DFT-LDA gives a stack of two α-In2Se3-type In2S3 quintuple layers in the AbBcA BaCcB configuration with their tetrahedrally coordinated sides at the outer surfaces (at +2% biaxial strain, sites lettered from the bottom, anions in capitals) (remark: not checked against measurements) a distance from the top atomic plane of the lower layer to the bottom atomic plane of the upper layer of 2.708 Å, an electrostatic potential jump from the vacuum below to the vacuum above of 10.2 mV, an in-plane rigid-layer mode frequency of 17.8 cm-1, a wavenumber of the rigid-layer breathing mode of 28.0 cm-1 and a difference in mean electrostatic potential at the atomic sites (upper layer minus lower) of 10.6 mV. r2SCAN with HSE06 band edges predicts that Er on the Mg site in MgAl2O4 spinel (with the pure elements as reservoirs) (remark: the guest's 4f shell is frozen; not checked against measurements) has a defect formation energy with EF halfway between the VBM and CBM of -0.52 eV and a most stable charge state with the Fermi level at midgap of 1 e. PBEsol ΔSCF on r2SCAN+rVV10 geometries predicts that an F atom (bonded to B; accepting an H bond from O; one of 2 alike) of intact adsorbed BF3 on hydroxylated monoclinic HfO2(001), with 7.6 bridging OH per nm² (coverage 0.95 per nm²) (remark: not checked against measurements) has a F 1s core-level shift (CLS) from the line of F bound to B in gas-phase BF3 of -3.58 eV. HSE gives a silicon vacancy near the interface of SiO2 with the (001) surface of relaxed Si0.75Ge0.25 (1.2 Å into the Si0.75Ge0.25 from interface 1, at a site bonded to 1 Ge + 1 O + 2 Si) (remark: one site in one model; includes a wider rearrangement of the stack; its rebonding leaves an atom further out short of a bond; not converged with the cell's size; this method missed its lab check) a 0/-1 trap level above the Si0.75Ge0.25 valence band edge of 0.88 eV, a distance below the Si0.75Ge0.25 CBM of the Fermi level at which charge states 0 and -1 have equal formation energy of 0.12 eV, a thermodynamic transition level ε(0/-1) relative to the valence band maximum of amorphous SiO2 of 5.04 eV, a trap depth below the conduction band of amorphous SiO2, 0/-1 transition of 2.43 eV, a -1/-2 trap level above the Si0.75Ge0.25 valence band edge of 0.98 eV and a distance below the Si0.75Ge0.25 CBM of the Fermi level at which charge states -1 and -2 have equal formation energy of 0.03 eV. optB88-vdW on rev-vdW-DF2 geometries gives an ordered monolayer of the amine C18H39N (R-NH2 → RNH2*, R = octadecyl) on bare GaN(10-10) surface (4.06 molecules per nm², 2 per cell) (remark: not checked against measurements; protons moved, so the layer isn't quite the equation's product) a ΔE_rxn per molecule (vs uncoated surface + gas, negative if favourable) of -3.99 eV. r2SCAN ΔSCF gives an O atom (bonded to 1 Hf at 1.98 Å and 1 Zr at 1.99 Å with an angle of 153°; 2.8 Å from the defect's centre; 4.2 Å into the orthorhombic Hf0.5Zr0.5O2 from the electrode's outer plane that the polarization points away from) at N on O's site (1.8 Å into the orthorhombic Hf0.5Zr0.5O2 from the electrode's outer plane that the polarization points away from) in a stack of orthorhombic Hf0.5Zr0.5O2 between W(001) electrodes (remark: atoms' shifts narrowly missed their lab check; one small model of the interface; the oxide's binding energies are probably too high) an O 1s BE (vs. EF, calibrated to one measured line) of 530.17 eV. HSE06 on r2SCAN geometries gives an O atom (bonded to 3 In and 1 Ga at 1.91 to 2.38 Å) in amorphous InGaZnO_x (In/Ga/Zn molar ratio 3/1/1) (defect-free, quenched sample 8) (remark: such values missed their lab check; a learned potential made the glass) a nuclear quadrupole coupling constant C_Q of ¹⁷O of 2.92 MHz. r²SCAN gives a defect pair of a single vacancy and a B substitutional in C (space group Fd-3m) (net spin 0 μB at charge +1 and 1 μB at charge 0) (remark: such barriers missed their lab check, and real ones can be far lower) a classical hole capture barrier at charge 0 from the configuration coordinate diagram of 0.36 eV and a Marcus barrier for valence-band hole capture by the 0 charge state of 0.33 eV.